Computed values

compound & space group & system & theory & remark & result \\
\hline
monoclinic hafnium dioxide & No. 14 & yttrium–copper defect pair (Y_{Hf}–Cu_{i}), in its lowest form at each charge & r2SCAN & not checked against measurements & relaxation volume (charge 0) 10.6 Å³; slope of the formation energy with tensile biaxial strain in the (001) plane (charge 0) -267 meV/%; slope of the formation energy with tensile strain under uniaxial stress along [100] (charge 0) -72 meV/% \\
α-cristobalite SiO2(101) with 4.9 NH2 per nm² & - & band of the Si-N stretch of NH2 bonded to Si (3 modes per cell) at the reacting site before the step N-H* + Hf(NEtMe)4 → N-Hf(NEtMe)3* + HNEtMe, 1.6 nm² cell & PBEsol & not checked against measurements; one of several forms of this termination & infrared intensity (per cell, field normal to the surface) 130 km/mol \\